Simulation summary

* VMoRh3 (#15): DFT-r2SCAN E_f -0.3 eV atom⁻¹
* CaVF4 (I41md): r2SCAN+U Curie point temperature 2.3 K, mean-field critical temperature 3.5 K, paramagnetic Curie–Weiss temperature 3.5 K, spin wave (SW) bandwidth WSW 1.2 meV, stiffness constant D in the magnon dispersion E = Dq² 1.6 meV Å², exchange stiffness 0.02 pJ/m
* C11H12O4 (P-1): r2SCAN+rVV10 conduction-band effective mass 12.00 m₀
* SrCoWO6 (#5): r2SCAN+U shifted to the HSE06 gap n(589 nm) at 12° from c 2.15, real part of the refractive index at 589 nm with the electric field 12° off the a axis 2.42, nb(589 nm) 2.47
* La2PtAu (#38): DFT-r2SCAN Drude plasma energy ħΩ_p 4.66 eV, rms electron group velocity at EF 5.24 ×10⁵ m/s, product of electrical resistivity ρ and carrier mean free path λ 12.4 ×10⁻¹⁶ Ω m², smallest principal plasma frequency 4.33 eV, maximum Drude plasma frequency 5.12 eV, ρ × λ (best axis) 10.6 ×10⁻¹⁶ Ω m²
* C8H30N4O24Sc2 (#2): DFT-r2SCAN r2SCAN band gap without spin-orbit coupling 3.89 eV
* CsLiTl2Cl8 (R32): DFT-r2SCAN r2SCAN band gap without spin-orbit coupling 2.61 eV
* HfZrGa2 (#38): DFT-r2SCAN Drude plasma energy ħΩ_p 4.23 eV, rms electron group velocity at EF 5.14 ×10⁵ m/s, product of electrical resistivity ρ and carrier mean free path λ 14.4 ×10⁻¹⁶ Ω m², smallest principal plasma frequency 3.04 eV, maximum Drude plasma frequency 5.62 eV, ρ × λ (best axis) 7.78 ×10⁻¹⁶ Ω m²
* Fe4(PO4)3 (#9): DFT-HSE06 calculated minimum vertical gap between the valence and conduction bands 1.31 eV
* Mg3In4Ga (#139): DFT-r2SCAN E_f -0.1 eV atom⁻¹
* Ca3Au8Sb3 (#12), 121Sb Mössbauer spectrum: DFT-r2SCAN mean isomer shift δ with respect to InSb -0.10 mm/s
* Mn2V3O8 (#12): r2SCAN+U shifted to the HSE06 gap n(0) 2.33, ε∞ 5.45, n(589 nm) 2.52, optical anisotropy Δn in the long-wavelength limit 0.405, birefringence Δn at 589 nm 0.567, optical absorption edge at 1 μm⁻¹ (direct transitions only) 2.35 eV